According to BEEF-vdW, La3Ru2Zn9 (space group C2/m) has a DOS within ~0.4 eV of E_F of 0.656 states/eV per atom.
According to SOGGA, Tl substituting for Hg in Cu2HgGeSe2Te2 (space group C2) (1 in 4) has a DOS within ~0.4 eV of E_F of 0.141 states/eV per atom.
According to HISS, ordered Zr0.5Ti0.5IrCoZn (space group P-4m2) has a DOS within ~0.4 eV of E_F of 0.088 states/eV per atom.
At the HSE06 level, the Cd_Hf defect (14-fold site) in AlHf3N (space group Cmcm) (1 out of 18) shows a DOS within ~0.4 eV of E_F of 0.390 states/eV per atom.
At the HSE12 level, the Cd_Mg defect (site 1 of 3) in Ga3Mg3Zr2 (space group Pmmm) (1 out of 12) shows a DOS within ~0.4 eV of E_F of 0.263 states/eV per atom.
At the PBEsol level, Ir15SbSi20 (space group Cm) shows a DOS within ~0.4 eV of E_F of 0.203 states/eV per atom.
According to r2SCAN, Ge4Mo3Si4Ta (space group Pm) has a DOS within ~0.4 eV of E_F of 0.199 states/eV per atom.
At the PBEsol level, the Cu_Cd defect in cadmium selenide (CdSe) (space group Fm-3m) (1 out of 16) shows a DOS within ~0.4 eV of E_F of 0.229 states/eV per atom.
According to r2SCAN, Au4In5Sn3 (space group R3m) has a DOS within ~0.4 eV of E_F of 0.329 states/eV per atom.
At the PBEsol level, Al3Nb2Ru6Ti (space group I4/mmm) shows a DOS within ~0.4 eV of E_F of 0.491 states/eV per atom.
According to HSE06, a neutral Si vacancy (site 1 of 2) in WTi2Si2C5 (space group R3m) (40-atom cell) (remark: doubtful: the average over energy may be far from the value at the Fermi level itself, and can even change the other way) has a DOS within ~0.4 eV of E_F of 0.146 states/eV per atom.
At the PBEsol level, P3Rh4Sr (space group P4/mmm) shows a DOS within ~0.4 eV of E_F of 0.375 states/eV per atom.
At the r2SCAN level, the V_In⁰ defect (10-fold site) in Au4In9Pd11 (space group Cmmm) (supercell of 48 atoms) shows a DOS within ~0.4 eV of E_F of 0.345 states/eV per atom.
According to r2SCAN+D3(BJ), HfS2SnTe2 (space group P3m1) has a DOS within ~0.4 eV of E_F of 0.302 states/eV per atom.
At the r2SCAN+SOC level, the Pt_Ge⁰ defect (8-fold site) in ordered Pt3Ge1.5Si0.5 (space group C2/m) (supercell of 30 atoms) shows a DOS within ~0.4 eV of E_F of 0.334 states/eV per atom.
According to rVV10, N3O2Zr8 (space group C2/m) has a DOS within ~0.4 eV of E_F of 0.528 states/eV per atom.